DFT results

clean anatase TiO$_{2}$(101), F atom (bonded to Ti of the surface) of reacted MoF6 (split into F5Mo (on O and Ti) and F (on Ti)), θ = 0.86 nm⁻²; PBEsol ΔSCF on r²SCAN+rVV10 geometries (remark: its lab check passed, but had no case like this; other products may be lower); F 1s core-level binding energy (CLBE, from the surface's pre-adsorption vacuum level, aligned to one measured peak): 689.43 eV
amorphous In-Ga-Zn oxide (In:Ga:Zn = 2:1:3), In atom (with a share of the trapped electrons; neighbours O at 2.02, 2.23, 2.50 and 2.57 Å; H at 2.39 Å; nearest metal Zn at 2.46 Å; 1.86 Å from the defect) at an O vacancy holding one H (charge -1; as H on metal; the missing O was bonded to 1 In, 1 Ga and 2 Zn; nearest metals In at 1.9 Å, Ga at 1.9 Å, Zn at 2.4 Å, Zn at 2.4 Å and Zn at 3.4 Å); HSE06 on r²SCAN geometries (remark: such values missed their lab check, which had only other elements; a learned potential made the glass; it may ionize in a larger cell; metals trap two of the electrons, and in HSE06 such forms are almost never as stable as charge +1); quadrupole coupling constant C_Q of ¹¹⁵In: -595 MHz; η (EFG): 0.46
gaseous MoOCl(NMe2), name: chloro(dimethylamido)oxomolybdenum; ωB97M-V//ωB97X-D3(BJ) (remark: the singlet is spin-contaminated, so the true gap may differ much; a ground state's spin is unsure); electronic energy difference (singlet minus triplet): 0.04 eV
gas-phase reaction MoCp2H2 + NH3 → MoCpH2(NH2) + CpH; transition-state theory on ωB97M-V//PBE0-D3(BJ) (remark: not checked against measurements; the barrier from the reactants' complex may be much higher); log10 of the rate per molecule in s⁻¹ at a co-reactant partial pressure of 100 Pa and 200 °C: -22.6; log10 of the rate per molecule in s⁻¹ at a co-reactant partial pressure of 100 Pa and 300 °C: -18.2; log10 of the rate per molecule in s⁻¹ at a co-reactant partial pressure of 100 Pa and 400 °C: -15.1
C2H6 adsorbed on Co/Si-terminated CoSi(100); detailed balance with unit sticking on optB88-vdW//rev-vdW-DF2 (remark: the same calculation in rev-vdW-DF2 missed its lab check on binding energies); log10(k$_{des}$/s⁻¹) at 200 °C: 10.8; log10(k$_{des}$/s⁻¹) at 300 °C: 11.4; log10(k$_{des}$/s⁻¹) at 400 °C: 11.8
beta-carborundum, O atom occupying a C lattice site, 3C polytype, charge +1, spin 1/2, about Td symmetry, nucleus: C with 4 Si at 1.88 to 1.89 Å, 3.59 Å from the atom with the most spin, mean of 6 alike; DD-PBE0 on HSE06 geometries (remark: the cell is far too small for this state); isotropic ¹³C hyperfine coupling constant: 17.3 MHz; anisotropic ¹³C HFC A$_{aniso}$ (A∥ = A$_{iso}$ + 2A_aniso): -0.03 MHz; local spin population from Voronoi analysis: 0.003 electrons
InGaZnO$_{4}$ in a low-density amorphous state at 5.24 g/cm³, O atom (of a hydroxyl; neighbours Zn at 2.04 Å (which has 4 O), Zn at 2.18 Å (5 O), In at 2.24 Å (5 O); H at 0.968 Å; 0.97 Å from the defect) at interstitial H (charge -1; as a hydroxyl; nearest metals Zn at 2.5 Å, In at 2.7 Å, Zn at 2.7 Å, Ga at 3.0 Å and Zn at 3.2 Å); HSE06 on r²SCAN geometries (remark: such values missed their lab check; a learned potential made the glass; metals trap two of the electrons, and in HSE06 such forms are almost never as stable as charge +1; includes a lasting rearrangement of the glass); oxygen-17 quadrupolar coupling C_Q: -6.63 MHz; η (EFG): 0.28
the reaction Al(dmap)I2* → Al(dmap)I* + I* on Al-terminated θ-CuAl2(001), dmap: 1-dimethylamino-2-propoxide; rev-vdW-DF2 (remark: this method puts whole depositions too far uphill); ΔE$_{r}$ (each adsorbed species calculated separately): 0.00 eV
reaction RuCl2(CO)3(g) + 3/2 O2(g) → Ru(s) + 3 CO2(g) + Cl2(g); CCSD(T) with measured sublimation enthalpies; enthalpy change of the reaction at 298 K: -5.83 eV
Br$_{2}$(ads) on β-Si$_{3}$N$_{4}$(0001), surface termination 6.0 NH$_{2}$/nm² + 6.0 NH/nm², not dissociated, surface concentration 0.67E14 cm-2; HSE06-D3//r²SCAN+rVV10 (remark: not checked against measurements); E$_{ads}$ (negative for stable adsorption): -0.84 eV
SiHCl$_{3}$* on Ni/Si-terminated NiSi(111); detailed balance with unit sticking on r²SCAN+rVV10//rev-vdW-DF2 (remark: the same calculation in rev-vdW-DF2 missed its lab check on binding energies); log10(k$_{des}$/s⁻¹) at 200 °C: 12.0; log10(k$_{des}$/s⁻¹) at 300 °C: 12.6; log10(k$_{des}$/s⁻¹) at 400 °C: 12.9
subsurface interstitial H under the Si-terminated NiSi2(111) surface, the most weakly bound atom of an adsorbed layer of 9.8 H atoms/nm² (5 per cell), with the others left on the surface, most stable site 2.58 to 5.16 Å deep; rev-vdW-DF2 (remark: this method missed its lab check on pure metals); ΔE relative to on-surface H: 1.54 eV